Simulation summary

Task: estimate the DD-PBE0 on HSE06 geometries result for the aluminum–nitrogen complex (Al_{Y}–N_{O}) in cubic Y2O3 (space group Ia-3) (charge 0, spin 1/2, on the Y site with 6 O at a mean 2.28 Å, about C1 symmetry, nucleus: Y with 5 O at 2.23 to 2.34 Å and 1 N at 2.46 Å, 2.46 Å from the atom with the most spin) (remark: the isotropic part lacks core polarization).
Answer: ⁸⁹Y isotropic hyperfine coupling constant 6.17 MHz and ⁸⁹Y dipolar hyperfine coupling constant T (A∥ = A_iso + 2T) -0.28 MHz